Compound	Space group	Functional	Remark	Energy of formation [eV/atom]
Nb3B4	Immm	rVV10	doubtful: it includes the strain energy of another functional's geometry	-0.72